Calculated properties

Task: estimate the r2SCAN+rVV10 result for TlScSe₂ (space group R3̄m, #166).
Answer: average QTAIM charge of Tl 0.57 e, average QTAIM charge of Sc 1.80 e and average QTAIM charge of Se -1.19 e

Q: What does r2SCAN+rVV10 give for C₁₈H₂₀Au₂N₈ (space group P1̄, #2)?
A: The 45 component of the elastic stiffness tensor in Voigt notation is -10.8 GPa, the 46 component of the elastic stiffness tensor in Voigt notation is -2.2 GPa and the 56 component of the elastic stiffness tensor in Voigt notation is 1.7 GPa.

Q: What does r2SCAN+rVV10 give for TlCuZrTe₂Se (space group Cmcm, #63)?
A: The electric field gradient Vzz at Tl is -4.89 ×10²¹ V/m², the thallium electric field gradient (EFG) asymmetry parameter is 0.16, the electric field gradient Vzz at Cu is 1.97 ×10²¹ V/m², the copper electric field gradient (EFG) asymmetry parameter is 0.63, the Cu NQCC (absolute value) is 10.5 MHz and the highest pure quadrupole resonance frequency of copper is 5.58 MHz.

Task: estimate the r2SCAN+rVV10 result for C8H13I2NO (space group P21).
Answer: average QTAIM charge of C 0.15 e, average QTAIM charge of H 0.12 e, average QTAIM charge of O -1.20 e, average QTAIM charge of N -1.07 e and average QTAIM charge of I -0.26 e

Q: What does DFT (r2SCAN) give for YZr₂Zn₂ (space group Cmcm, #63)?
A: The density of states at the Fermi level is 0.69 per eV per atom.

Task: estimate the DFT (r2SCAN) result for YSc3Rh (space group Pmmn).
Answer: intensity reflection coefficient at 450 nm 42 %, intensity reflection coefficient at 550 nm 50 %, intensity reflection coefficient at 633 nm 53 % and intensity reflection coefficient at 650 nm 52 %

Q: What does DFT (r2SCAN) give for CsRbCu₂F₈ (space group I4̄, #82)?
A: The formation energy is -2.15 eV atom⁻¹.

Q: What does DFT (r2SCAN) give for Sr₅SnGe₂ (space group I4/mcm, #140)?
A: The solar-weighted absorptance of an optically thick sample is 58 %, the daylight transmission at 10 nm thickness is 24 %, the hyperbolic spectral bandwidth Δ(ħω) is 0.00 eV and the interband ε2 averaged over 800–2500 nm is 6.8.